Simulation summary

1. Co2AlGe (Fm-3m), neutral Al-on-Co antisite (Al(Co)), 32-atom host supercell: r²SCAN (remark: doubtful) net spin magnetisation per cell 10.35 Bohr magnetons
2. Ca2HfO4 (Pbam), Bi substitutional on Hf (Bi(Hf)), 1 out of 4: r²SCAN+D3(BJ) (remark: doubtful) net spin magnetisation per cell 0.500 Bohr magnetons, maximum spin magnetic moment on a single atom 0.101 Bohr magnetons
3. CoCuAl4 (P3m1), neutral Cu-on-Al antisite (Cu(Al)) (next to 6 Al, 3 Co and 3 Cu), 24-atom host supercell: PBEsol (remark: doubtful) net spin magnetisation per cell 2.474 Bohr magnetons
4. 2H-ScCuO2 (P63/mmc), Mo substituting for Sc, 1 in 8: AK13 net spin magnetisation per cell 2.998 Bohr magnetons, maximum spin magnetic moment on a single atom 2.661 Bohr magnetons
5. Zr2CoPt3Si4 (P-4m2), neutral Zr monovacancy (V(Zr)), 40-atom host supercell: PBEsol (remark: doubtful) net spin magnetisation per cell 0.000 Bohr magnetons
6. MgSiO3 post-perovskite, Co substitutional on Mg (Co(Mg)), 1 out of 6: r²SCAN net spin magnetisation per cell 2.999 Bohr magnetons, maximum spin magnetic moment on a single atom 2.648 Bohr magnetons
7. CsAlTe2 (C2), Sb substitutional on Te (Sb(Te)) (4-fold site), 1 out of 16: LDA net spin magnetisation per cell 1 Bohr magnetons, maximum spin magnetic moment on a single atom 0.629 Bohr magnetons
8. Hf2FePtSb2 (I-42d), neutral Hf-on-Fe antisite (Hf(Fe)), 24-atom host supercell: PBEsol (remark: doubtful: the moment doesn't fit the electron count, so bands are partly filled on this k-mesh) net spin magnetisation per cell 3.463 Bohr magnetons, maximum spin magnetic moment on a single atom 0.706 Bohr magnetons
9. Cs2ThCl6 (P-3m1), neutral Cl self-interstitial (Cl(i)), 27-atom host supercell: PBEsol net spin magnetisation per cell 1 Bohr magnetons, maximum spin magnetic moment on a single atom 0.322 Bohr magnetons
10. beta-PtO2, neutral Pt monovacancy (V(Pt)), 24-atom host supercell: PBEsol (remark: doubtful: the moment doesn't fit the electron count, so bands are partly filled on this k-mesh) net spin magnetisation per cell 2.437 Bohr magnetons, maximum spin magnetic moment on a single atom 0.215 Bohr magnetons
11. CuAu-ordered CuAlSe2 (P-4m2), Zn substituting for Cu, 1 in 8: MS-B86bl (remark: doubtful) net spin magnetisation per cell 0.920 Bohr magnetons
12. ScGa2Al3N6 (P3m1), O substitutional on N (O(N)) (site 4 of 6), 1 out of 18: B3LYP (remark: doubtful) net spin magnetisation per cell 0.500 Bohr magnetons, maximum spin magnetic moment on a single atom 0.078 Bohr magnetons
13. ordered Mg0.5Zn0.5O (Pmc2_1), P substitutional on O (P(O)) (next to 3 Mg and 1 Zn), 1 out of 16: PBEsol net spin magnetisation per cell 1 Bohr magnetons, maximum spin magnetic moment on a single atom 0.374 Bohr magnetons
14. Rb2RhF6 (P-3m1), K substituting for Rb, 1 in 6: vdW-DF-C09 net spin magnetisation per cell 3 Bohr magnetons, maximum spin magnetic moment on a single atom 0.639 Bohr magnetons
15. TaCr3S8 (R-3m), neutral S monovacancy (V(S)) (next to 3 Cr), 24-atom host supercell: HSE06 net spin magnetisation per cell 16 Bohr magnetons, maximum spin magnetic moment on a single atom 2.897 Bohr magnetons
16. K2SrCr2O8 (R-3m), neutral O vacancy (2-fold site), 52-atom cell: PBEsol net spin magnetisation per cell 2 Bohr magnetons
17. NaH2S2O4 (C2), Br substitutional on S (Br(S)) (3-fold site), 1 out of 8: LDA net spin magnetisation per cell 1 Bohr magnetons, maximum spin magnetic moment on a single atom 0.511 Bohr magnetons
18. Zn5SSe3Te (R3m), As substituting for S, 1 in 4: DSH (remark: doubtful) net spin magnetisation per cell 0.000 Bohr magnetons, maximum spin magnetic moment on a single atom 0.000 Bohr magnetons
19. Zn3In2Se6 (R3), Pb substituting for In (site 2 of 2), 1 in 6: PBEsol (remark: doubtful) net spin magnetisation per cell 0.250 Bohr magnetons, maximum spin magnetic moment on a single atom 0.033 Bohr magnetons
20. KMnF4 (P2_1/c), neutral K self-interstitial (K(i)), 24-atom host supercell: r²SCAN net spin magnetisation per cell 17 Bohr magnetons, maximum spin magnetic moment on a single atom 3.893 Bohr magnetons
21. W4MoO12 (I4/mmm), Ta substituting for W, 1 in 8: vdW-DF2 (remark: doubtful) net spin magnetisation per cell 2.07 Bohr magnetons
22. Y2NiGe3 (P6/mmm), Fe substitutional on Ni (Fe(Ni)), 1 out of 4: LDA (remark: doubtful) net spin magnetisation per cell 1.288 Bohr magnetons
23. CdHgGeSe4 (I-4), neutral Hg vacancy, 35-atom cell: PBEsol net spin magnetisation per cell 2 Bohr magnetons, maximum spin magnetic moment on a single atom 0.184 Bohr magnetons
24. NaAgGa2S4 (I-4), neutral Ga monovacancy (V(Ga)) (site 2 of 2), 32-atom host supercell: r²SCAN+D3(BJ) net spin magnetisation per cell 3 Bohr magnetons, maximum spin magnetic moment on a single atom 0.233 Bohr magnetons